Simulation summary

According to PBEsol, Na replacing Ta (3-fold site) in Ta₄AlC₃ (space group P6₃/mmc, no. 194) (dopant: Na, 12.5%) has an electronic DOS in a window of about ±0.4 eV centered on the Fermi energy of 0.296 states/eV per atom. At the PBEsol level, Sc₂Co₃Cu₄ (space group Fmmm, no. 69) shows an electronic DOS in a window of about ±0.4 eV centered on the Fermi energy of 0.707 states/eV per atom, a spin polarization near the Fermi level of -29.63 % and a maximum local spin moment of 1.242 μ_B. According to r2SCAN, La2RuCo3 (space group P63/mmc) has an electronic DOS in a window of about ±0.4 eV centered on the Fermi energy of 1.236 states/eV per atom, a polycrystalline shear modulus in the Voigt-Reuss-Hill approximation of 26.21 GPa, a Young's modulus (Voigt–Reuss–Hill average) of 73.07 GPa, a second-order elastic constant C11 of 144.8 GPa, a second-order elastic constant C12 of 75.25 GPa and a second-order elastic constant C13 of 111.8 GPa. At the HSE06 level, Sn replacing Ge in MnIrCoGe (space group F4̄3m, no. 216) (dopant: Sn, 25%) shows an electronic DOS in a window of about ±0.4 eV centered on the Fermi energy of 0.265 states/eV per atom, a spin polarization near the Fermi level of 23.59 %, a total spin moment per cell of 21.09 μ_B and a maximum local spin moment of 3.983 μ_B. At the HSE06 level, Ru replacing Co in L21 Co₂FeAl (dopant: Ru, 12.5%) (remark: doubtful: the cells may be in different spin or electronic states, so their differences needn't come from the stated change) shows an electronic DOS in a window of about ±0.4 eV centered on the Fermi energy of 0.361 states/eV per atom, a spin polarization near the Fermi level of -37.18 %, a total spin moment per cell of 21.92 μ_B and a maximum local spin moment of 3.296 μ_B. At the r2SCAN level, a neutral interstitial H atom in Ta₂NbWS₈ (space group P6̄m2, no. 187) (cell size N_atoms = 36) shows an electronic DOS in a window of about ±0.4 eV centered on the Fermi energy of 0.415 states/eV per atom. According to HISS, a neutral Ir vacancy in Y₃Ir₂NiAl₃ (space group P31m, no. 157) (cell size N_atoms = 27) has an electronic DOS in a window of about ±0.4 eV centered on the Fermi energy of 0.487 states/eV per atom. At the r2SCAN level, Sc₂Pd₅Au₅ (space group C2/m, no. 12) shows an electronic DOS in a window of about ±0.4 eV centered on the Fermi energy of 0.301 states/eV per atom. According to optB88-vdW, Ta₂PdS₆ (space group C2/m, no. 12) has an electronic DOS in a window of about ±0.4 eV centered on the Fermi energy of 0.133 states/eV per atom. According to SCAN+rVV10, Pd replacing Si in Ti₃C₂Si (space group P6₃/mmc, no. 194) (1-in-8 replacement) has an electronic DOS in a window of about ±0.4 eV centered on the Fermi energy of 0.327 states/eV per atom. At the PBEsol level, La replacing Y in Mg₂YGe₂ (space group I4/mmm, no. 139) (1-in-5 replacement) shows an electronic DOS in a window of about ±0.4 eV centered on the Fermi energy of 0.405 states/eV per atom. According to vdW-DF-cx, a neutral Rh vacancy in RhBi₄ (space group C2/m, no. 12) (cell size N_atoms = 30) has an electronic DOS in a window of about ±0.4 eV centered on the Fermi energy of 0.551 states/eV per atom.